Computed values

* SrFeCoP2 (strontium iron cobalt phosphide) in #119: HSE12s mean density of states in a window of roughly ±0.2 eV centred on EF 0.267 states/eV per atom
* Sr-Ca-Pt-Ga compound SrCaPt2Ga2 in #164, on the lattice of SrYPt2Ga2: r2SCAN meta-GGA mean density of states in a window of roughly ±0.2 eV centred on EF 0.563 states/eV per atom, intraband plasma frequency ωp (isotropic average) 5.430 eV, in-plane Drude plasma frequency 6.402 eV, Drude plasma frequency for light polarized along c 2.546 eV, orientation-averaged ρλ product 12.63 10⁻¹⁶ Ω m², in-plane ρ0 × λ (⊥ c) 9.342 10⁻¹⁶ Ω m²
* TiW2Si2C5 in #156: r2SCAN meta-GGA mean density of states in a window of roughly ±0.2 eV centred on EF 0.449 states/eV per atom
* HfNb3C4 (hafnium niobium carbide) in #221: WC mean density of states in a window of roughly ±0.2 eV centred on EF 0.320 states/eV per atom
* Ag-In compound AgIn2 in #194: DFT (PBEsol) mean density of states in a window of roughly ±0.2 eV centred on EF 0.344 states/eV per atom, intraband plasma frequency ωp (isotropic average) 7.204 eV, in-plane Drude plasma frequency 7.693 eV, Drude plasma frequency for light polarized along c 6.109 eV, orientation-averaged ρλ product 11.44 10⁻¹⁶ Ω m², in-plane ρ0 × λ (⊥ c) 10.37 10⁻¹⁶ Ω m²
* LaIr2B2C in I4/mmm: HSE06 hybrid DFT mean density of states in a window of roughly ±0.2 eV centred on EF 0.313 states/eV per atom
* YZn2Al2 in I4/mmm: HSE06 hybrid DFT mean density of states in a window of roughly ±0.2 eV centred on EF 0.202 states/eV per atom
* CaZn2AlSi (calcium zinc aluminum silicide) in #44: optB86b-vdW mean density of states in a window of roughly ±0.2 eV centred on EF 0.200 states/eV per atom